First-principles data

Calculations on the (101) face of CaIr2Zn4 (I4/mmm) (12.3-Å-thick slab) with r2SCAN yield a surface energy of 1.5 J/m2.

Calculations on Pb substituting for Mg in MgRh2Bi4 (R-3m) (1 in 4) with MS-B86bl (remark: doubtful: it includes the strain energy of another functional's geometry) yield a substitution energy of 0.9 eV.

Calculations on Li_i^{0} in Na2PdO3 (C2/m) (supercell size: 36 atoms) with PBEsol (remark: doubtful: the cell isn't fully relaxed) yield a net spin moment of the cell of 1 μB and a largest spin moment on one atom of 0.483 μB.

With rev-vdW-DF2, we obtain for the (110) surface of Ir2Rh (P4/mmm) (7.6 Å film) a density of states within about 0.2 eV of the Fermi level of 1.559 states/eV per atom.

With HSE06, we obtain for the (110) face of RuCoCu2 (P4/mmm) (8.8-Å-thick slab) a density of states within about 0.2 eV of the Fermi level of 0.373 states/eV per atom, a spin polarisation near the Fermi level of -9.42 % and a largest spin moment on one atom of 2.236 μB.

Calculations on the (11-20) face of KBiSeTe (R3m) (4.4-Å-thick slab) with r2SCAN+D4 yield a surface energy of 0.3 J/m2.

With PBEsol, we obtain for Au_Ni (16-fold site) in NbNi5 (F-43m) (20% Au doping) a density of states within about 0.4 eV of the Fermi level of 0.750 states/eV per atom.

With LDA, we obtain for Ge3Si (P21/m) (remark: doubtful: it includes the strain energy of another functional's geometry) an energy of formation of 0.0 eV/atom.

With HSE06, we obtain for Cu substituting for Co (12-fold site) in Ti4Co7Ge3Si3 (R3m) (1 in 14) (remark: doubtful: the cells may differ in a second way, such as a distortion that only some of them made, so their differences needn't come from the stated change) a substitution energy of 0.6 eV.

Calculations on In substituting for Ge in MnGaGe (P4/nmm) (1 in 8) with BEEF-vdW (remark: doubtful: it includes the strain energy of another functional's geometry) yield a substitution energy of 0.8 eV.

With PET-OMAD-S (machine-learned potential), we obtain for V_Zr^{0} (site 2 of 4) in CaPb3Zr4O12 (P1) (40-site supercell, all Δμ = 0 relative to the elemental phases) a defect formation energy of 13.1 eV.

Calculations on V_F^{0} (site 2 of 3) in Rb4KF5 (Immm) (supercell size: 30 atoms) with r2SCAN yield a calculated widest gap near the Fermi level of 5.151 eV and a calculated gap between filled and empty levels of 0.541 eV.